TaMn3 (P3m1) | r2SCAN | DOS at E_F: 0.62 per eV per atom
PdCr3P4 (Pm) | r2SCAN | DOS at E_F: 0.57 per eV per atom
AuIrTi (C2/m) | r2SCAN | DOS at E_F: 0.53 per eV per atom
Rh7Ti4Si6 (Im-3m) | r2SCAN | DOS at E_F: 0.34 per eV per atom
Ta2NbRh3 (Pmma) | r2SCAN | DOS at E_F: 0.77 per eV per atom
Ta2NiS4 (P-3m1) | r²SCAN+rVV10 | DOS at E_F: 0.18 per eV per atom
FeMnAs (P-62m) | r2SCAN | DOS at E_F: 0.40 per eV per atom
IrAg2CsCl8 (P-1) | r²SCAN+rVV10 | DOS at E_F: 0.41 per eV per atom
GaAuMg4 (R-3m) | r2SCAN | DOS at E_F: 0.36 per eV per atom
pyrochlore iridate Ir2Eu2O7 | r2SCAN | DOS at E_F: 1.07 per eV per atom
La3CoIn (Pm-3m) | r2SCAN | DOS at E_F: 0.82 per eV per atom
Co6Ge2P (P-62m) | r2SCAN | DOS at E_F: 0.31 per eV per atom